Simulation summary

harmonic transition-state theory on optB88-vdW//rev-vdW-DF2 predicts that the reaction SiH3F* → SiH2F* + H* on Mo(111) (remark: the same calculation in rev-vdW-DF2 missed its lab check on barriers; it probably has a faster way to split) has a log10(kf/s⁻¹) at 200 °C of 12.7, a log10(kf/s⁻¹) at 300 °C of 12.7, a log10(kf/s⁻¹) at 400 °C of 12.8, a log10 kb (s⁻¹ per site, unit coverages) at 300 °C of 0.7 and a log10 of the reaction probability per gas-surface collision at 300 °C of 0.0.